DFT results

Task: estimate the DFT (PBEsol) result for KSbO2 (space group C2/c).
Answer: direction-averaged hole mass mh (harmonic mean) 1.978 mₑ

Task: estimate the DFT (PBE) result for InGaAl2O6 (indium gallium aluminum oxide) (space group R3) (remark: doubtful).
Answer: direction-averaged hole mass mh (harmonic mean) 2.005 mₑ

Task: estimate the DFT (PBEsol) result for LaBiAl2O6 (space group I-42m) (remark: doubtful).
Answer: direction-averaged hole mass mh (harmonic mean) 1.217 mₑ

Task: estimate the LDA (VWN) result for BaAlSiH (space group P3m1) ((0001) biaxial strain, ε = -0.5%).
Answer: direction-averaged hole mass mh (harmonic mean) 0.684 mₑ

Task: estimate the DFT (PBEsol) result for ScAlO3 (scandium aluminate) (space group R-3) (external pressure of 4.5 GPa) (remark: doubtful).
Answer: direction-averaged hole mass mh (harmonic mean) 1.950 mₑ

Task: estimate the DFT (r2SCAN) result for MgPb2TeO6 (space group Fm-3m) (remark: doubtful).
Answer: direction-averaged hole mass mh (harmonic mean) 0.969 mₑ

Q: What does mBJ give for CdZn2S3 (cadmium zinc sulfide) (space group P3m1) (ε_biax = +1.6% in the (0001) plane, all other strains zero)?
A: The direction-averaged hole mass mh (harmonic mean) is 0.807 mₑ.

Q: What does PBEsol+U give for Li8PbGeO8 (space group Amm2) (remark: doubtful)?
A: The direction-averaged hole mass mh (harmonic mean) is 1.377 mₑ.

Task: estimate the DFT (PBEsol) result for PbSi2C3 (space group P6_3mc) ((11-20) biaxial strain, ε = +1.5%) (remark: doubtful: the gap is so narrow that the bands may be inverted).
Answer: direction-averaged hole mass mh (harmonic mean) 0.449 mₑ

In the lab, unstrained TiO2 (anatase, I41/amd) shows a hole mass of 0.8 m_e (298 K).
Q: What does GLLB-SC give for TiO2 (titanium dioxide) (space group P6_222) ((10-10) biaxial strain, ε = +1%) (remark: doubtful)?
A: The direction-averaged hole mass mh (harmonic mean) is 2.228 mₑ.

Task: estimate the MS2 result for In4SeS3 (space group Pm).
Answer: direction-averaged hole mass mh (harmonic mean) 0.333 mₑ

Q: What does DFT-LDA give for GaAl2BN4 (space group P3m1) (remark: doubtful)?
A: The direction-averaged hole mass mh (harmonic mean) is 0.513 mₑ.

Q: What does TPSS give for HfP2S6 (space group Fdd2) ((001) biaxial strain, ε = -0.5%)?
A: The direction-averaged hole mass mh (harmonic mean) is 1.618 mₑ.

Task: estimate the PBE+U result for TaNb2VO10 (space group Pm) (at 3 GPa).
Answer: direction-averaged hole mass mh (harmonic mean) 2.189 mₑ

Q: What does r²SCAN+D4 give for Cu2AlGaO4 (space group Imm2) (+1% biaxial strain in the (001) plane) (remark: doubtful)?
A: The direction-averaged hole mass mh (harmonic mean) is 6.913 mₑ.

Q: What does revPBE give for Ba2TiSnO6 (space group Pmm2) (at 9 GPa) (remark: doubtful)?
A: The direction-averaged hole mass mh (harmonic mean) is 1.099 mₑ.